Simulation summary

rhombohedral Li3CuCl4 (R3m, no. 160) / RS-DDH / calculated widest DOS gap near the Fermi level E_F: 5.294 eV / calculated E_LUMO − E_HOMO: 5.294 eV
Zr3Fe2Cu, (110) film, thickness of about 9 Å, with substitution of the outermost Cu by Ag / DFT-HSE06 / mean density of states in a window of roughly ±0.2 eV centred on E_F: 0.564 states/eV per atom
tetragonal U4Te3O4 (I4/mmm, no. 139) / DFT-PBEsol (remark: doubtful) / mean density of states in a window of roughly ±0.4 eV centred on E_F: 1.761 states/eV per atom / spin polarisation in the vicinity of the Fermi level: 93.74 %
cubic Laves phase NbCo2, Pb substitutional on Co (Pb_Co), 1 out of 16 / DFT-PBEsol / substitution energy E_sub: 2.22 eV
(110) cubic BaSrAgBi surface (F-43m, no. 216), d_slab = 8.6 Å / DFT-r2SCAN / electron affinity (EA): 2.71 eV
RbPS3 (Immm), (110) surface, 21.4 Å film / SevenNet-l3i5+D3(BJ) (machine-learned potential) / surface formation energy: 0.17 J/m^2
tetragonal SrRhGa6 (P4/mmm, no. 123), neutral missing Rh atom (v_Rh), 32 atoms/cell / OFR2 / mean density of states in a window of roughly ±0.4 eV centred on E_F: 0.337 states/eV per atom
orthorhombic LuB2C (Pbam, no. 55) / rev-vdW-DF2 / mean density of states in a window of roughly ±0.4 eV centred on E_F: 0.187 states/eV per atom
SrGeF6 (Fm-3m) / DFT-HSE06 / formation energy per atom: -3.21 eV/atom
rhombohedral InGaZnO4 (R3m, no. 160), Nb substitutional on In (Nb_In), 1 out of 4 / DFT-HSE06 (remark: doubtful: it includes the strain energy of another functional's geometry) / substitution energy E_sub: -0.64 eV
(110) orthorhombic Ga3N2P surface (Cmc21, no. 36), d_slab = 10.2 Å / DFT-r2SCAN / electron affinity (EA): 3.92 eV
monoclinic LaHS2 (P21/m, no. 11) / SevenNet-l3i5 (machine-learned potential) (remark: without LO-TO splitting) / ω_max(Γ): 2688 cm^-1
SnGeSeTe (Cm), P substituting for Se, 1 in 9 / optB88-vdW / calculated E_LUMO − E_HOMO: 0.000 eV
La5FeAg2 (Pbam), (100) surface, 9.1 Å film / DFT-r2SCAN / work function: 2.76 eV
hexagonal YAuO2 (P63/mmc, no. 194), La substitutional on Y (La_Y), 1 out of 8 / DFT-r2SCAN / unit-cell edge length a: 3.596 angstrom / lattice parameter c: 12.04 angstrom / average nearest-neighbor distance at the 6-coordinate dopant site: 2.401 angstrom / volumetric strain based on volume per atom: 2.122 %
ZnInAsSe (R3m), (11-20) surface, 4.2 Å film / DFT-PBEsol / IP: 5.39 eV